Computed values

4H-SiC (P63mc) with Sb on 2.78% of the Si sites (1.3×10²¹ cm⁻³) (periodic array of neutral dopants, site beside 4 C (quasi-cubic), at the undoped r2SCAN lattice, site symmetry 3m, no spin-orbit coupling) was studied in TASK on r²SCAN geometries (remark: the same calculation in HSE06 missed its lab check; another form is close in energy, and other methods may prefer it), where its rigid-band electron optical effective mass of the undoped host at equal carrier density equals 0.428 m_e and its bare plasma energy for the same number of electrons in the rigid bands of the undoped host equals 2.08 eV. Within r2SCAN, 4H-SiC (P63mc) with As on 1.56% of the C sites (7.6×10²⁰ cm⁻³) (periodic array of neutral dopants, site beside 4 Si (hexagonal), at the undoped r2SCAN lattice, site symmetry 3m, no spin-orbit coupling) (remark: the same calculation in HSE06 missed its lab check; another form is close in energy, and other methods may prefer it) is found to have a rigid-band electron optical effective mass of the undoped host at equal carrier density of 0.420 m_e and a bare plasma energy for the same number of electrons in the rigid bands of the undoped host of 1.57 eV. Within r²SCAN on r²SCAN+rVV10 geometries, 2H-WSe2 (P63/mmc) with Nb on 3.12% of the W sites (5.0×10²⁰ cm⁻³) (bulk layered crystal, periodic array of neutral dopants, at the undoped r2SCAN+rVV10 lattice, no spin-orbit coupling) (remark: the same calculation in HSE06 missed its lab check; the sampled k-points may miss some valleys) is found to have an optical effective mass m*_opt of the dopant-free host with as many holes and a uniform neutralizing background of 0.889 m_e and an unscreened plasma energy of the undoped host at the same hole concentration with a jellium background of 0.884 eV. Within r²SCAN on r²SCAN+rVV10 geometries, As-doped 2H-WS2 (P63/mmc, 6.25% of S sites substituted, 2.3×10²¹ cm⁻³) (layered bulk crystal, periodic neutral dopants, pristine r2SCAN+rVV10 cell, no SOC) (remark: the same calculation in HSE06 missed its lab check) is found to have a rigid-band optical mass of the undoped host at the same hole density of 0.852 m_e and a bare plasma energy for the same number of holes in the rigid bands of the undoped host of 1.93 eV.